First-principles data

ScPt9Sn2 in P4/mmm, neutral Sc-on-Sn antisite, 24-atom cell; r2SCAN; DOS near EF (about ±0.4 eV) 0.494 states/eV per atom
Ba8Au2AgP in P2/m, neutral Au vacancy, 24-atom cell; HISS; DOS near EF (about ±0.4 eV) 0.761 states/eV per atom
Mg2NiCu in Fm-3m, No. 225; PBEsol; DOS near EF (about ±0.4 eV) 0.438 states/eV per atom
CaMgCu in Pbcm, No. 57, In dopant on a Mg site, 1 in 8; HSE06; DOS near EF (about ±0.4 eV) 0.410 states/eV per atom
cubic perovskite BaNbO3 in Pm-3m, No. 221, La dopant on a Nb site, 1 in 7; HSE06; DOS near EF (about ±0.4 eV) 0.170 states/eV per atom
TiTaC2 in P4mm, No. 99; HSE12s; DOS near EF (about ±0.4 eV) 0.215 states/eV per atom
4H(a)-tantalum(IV) selenide, Pt dopant on a Ta site (site 1 of 3), 1 in 16; HSE12s (remark: doubtful: the cells may differ in a second way, such as a distortion that only some of them made, so their differences needn't come from the stated change); DOS near EF (about ±0.4 eV) 0.377 states/eV per atom
SrHf2N3 in C2/m, No. 12; r²SCAN+SOC; DOS near EF (about ±0.4 eV) 0.253 states/eV per atom
Sr2InSn in P21/m, No. 11, Ca dopant on a Sr site (next to 4 In and 3 Sn), 1 in 16; HSE12s; DOS near EF (about ±0.4 eV) 0.442 states/eV per atom
LaAu10Ag2 in P-1, No. 2, Li dopant on an Ag site, 1 in 4; HSE06; DOS near EF (about ±0.4 eV) 0.249 states/eV per atom
MnFe3Ni4 in P2/m, No. 10; PBEsol; DOS near EF (about ±0.4 eV) 1.059 states/eV per atom; spin polarization around the Fermi energy 7.46 %; highest spin magnetic moment among all atomic sites 2.541 μ_B
Sr2Pd4ZnSi3 in P-4m2, No. 115, Ga dopant on a Si site (5-fold site), 16.7% Ga; r2SCAN; DOS near EF (about ±0.4 eV) 0.479 states/eV per atom